First-principles data

At the optB88-vdW//PBE0-D3(BJ) level, the gas-phase reaction SiHF3 → SiF3 + H (remark: not checked against measurements) shows a molar reaction enthalpy at 298 K of 402.7 kJ/mol.
According to ωB97M-V//r²SCAN+rVV10 with a CCSD(T) cluster correction, the reaction O-AlEt2* + H2O → O-AlEt(OH)* + C2H6 (co-reactant's ligand exchange; following O-H* + AlEt3 → O-AlEt2* + C2H6; the grafted Al is bonded to one O and one OH of the surface) on α-cristobalite SiO2(101) with 4.9 single Si-OH groups per nm² (1.63 nm² cell) (remark: not checked against measurements) has a binding energy before reaction (negative if bound) of -0.95 eV, a ΔE_rxn from the separated reactants to the separated products of -1.02 eV, a product-complex energy relative to the separated reactants (products adsorbed, not yet desorbed) of -1.32 eV and a ΔE_des of the gaseous product of 0.30 eV.
According to rev-vdW-DF2 on r²SCAN+rVV10 geometries, the reaction Si-N + H2S → Si-SH + H-N of one molecule with one Si-N bond in a-SiCN:H with 39 at.% H (modeled as Si36N22C28H54) (at one 1.73 Å bond picked as typical, with the attacked Si bonded to 2 N and 2 C, and the leaving N to 1 H and 2 Si at angles of 121° and 123° to the bond) (remark: the same calculation in r2SCAN+rVV10 missed its lab check on reaction energies; the glass is a bond-switching model; the attacked bond doesn't fully break) has an overall reaction energy from the free gas molecule and guest-free glass to the product (negative if downhill) of 0.86 eV.
At the r²SCAN level, near-interface V_N, SiO2 on the polar faces of GaN (1.3 Å into the GaN from interface 1, the Ga face, (0001), of GaN against SiO2) (remark: one site in one model; one charge is only metastable; the defect moves or rebonds away from this site; includes a wider rearrangement of the stack; the same calculation in HSE06 missed its lab check) shows a trap energy ET − EV for the 0/-1 transition, with respect to the GaN valence band of 2.47 eV, a trap energy ET − EV for the -1/-2 transition, with respect to the GaN valence band of 3.70 eV and a trap energy ET − EV for the -1/-3 transition, with respect to the GaN valence band of 3.63 eV.
At the optB88-vdW//rev-vdW-DF2 level, the reaction CH4* → CH3* + H* on Ni(111) (remark: the same calculation in rev-vdW-DF2 missed its lab check) shows a transition-state energy relative to the adsorbed reactant of 0.87 eV and an apparent activation energy relative to the gas-phase reactant of 0.69 eV.
According to ωB97M(2)//PBE0-D3(BJ), the gas-phase reaction Ru(CH2CHCH2)2(cod) → Ru(CH2CHCH2)2 + cod (cod: 1,5-cyclooctadiene) (remark: not checked against measurements; far from the other functionals; a ground state's spin is unsure) has a molar reaction enthalpy at 298 K of 277.6 kJ/mol.
At the r²SCAN + Boltzmann transport with a constant relaxation time level, WGe2 in Pnma, #62 (r2SCAN structure, axes b < a < c) (remark: this method missed its lab check on Hall coefficients for a constant mean free path; a component's sign depends on the scattering that is assumed) shows a normal Hall coefficient at 295 K (low field along a, negative for n-type conduction) of -0.334 ×10⁻¹⁰ m³/C, a normal Hall coefficient at 295 K (low field along b, negative for n-type conduction) of -68.9 ×10⁻¹⁰ m³/C, a low-field ordinary Hall coefficient RH at 295 K for B ∥ c of -38.4 ×10⁻¹⁰ m³/C and a 295 K ordinary Hall coeff. (low field, avg. over directions, − for electrons, + for holes) of -35.9 ×10⁻¹⁰ m³/C.
At the r²SCAN+rVV10 level, tetragonal (P42/nmc) ZrO2 with Al on 6.25% of the cation sites, Ce on 3.12% of the cation sites and compensating vacancies on 1.56% of the O sites (stress-free, one quasi-random Zr29Al2CeO63 cell) shows an average Bader charge of Al of 2.58 e, an average Bader charge of Zr of 2.69 e, an average Bader charge of Ce of 2.41 e and an average Bader charge of O of -1.36 e.